Calculated properties

| Crystal | System | Theory | Remark | Result |
|---|---|---|---|---|
| (2×1)-reconstructed Si(100) carrying one H on every dimer atom | etch step (*Si)2Si(OH)2 + H2O(g) → (*Si)Si(OH)3 + *SiH (H2O breaking the Si-Si back bond; once the site has reacted with 1 H2O), cell area 1.18 nm² | RPBE//r2SCAN+rVV10 | not checked against measurements | adsorption energy before reaction (negative if bound) -0.19 eV; reaction energy from the separated reactants to the product -0.30 eV |
| α-cristobalite SiO2(101) with single silanols (one OH per surface Si) at 4.9 per nm² | reaction O-H* + HfBr4 → O-HfBr3* + HBr (first ligand exchange), surface supercell of 1.63 nm² | RPBE//r2SCAN+rVV10 | not checked against measurements | adsorption energy before reaction (negative if bound) 0.37 eV; reaction energy ΔE, separated reactants → separated products 0.20 eV; energy of the separated products relative to the separated reactants, at the best site found 0.23 eV; E(adsorbed products) − E(separated reactants), before desorption 0.19 eV; desorption energy of the gaseous product 0.01 eV |